Simulation summary

| Crystal | Symmetry | System | Functional | Result |
|---|---|---|---|---|
| Mg4CeNdSi4 | #139 | - | SevenNet-0 (machine-learned potential) | transverse speed of sound in a polycrystal 2.840 km/s; elastic Debye temperature 343.9 K |
| VMnRuZn | F-43m | (110) surface, 8.3 Å film | PBEsol+DMFT | largest lasting moment of a d shell in the paramagnet 3.568 μB; largest instantaneous moment of a d shell 3.701 μB |
| Ti3Mo2Si3C8 | P3m1 | Ga substituting for Si (site 1 of 3), 11.1% Ga | DFT-LDA | density of states within about 0.4 eV of the Fermi level 0.349 states/eV per atom |
| Li2Ba2PSb | P-6m2 | (11-20) surface, 7.0 Å film | HSE | surface energy 0.7 J/m2 |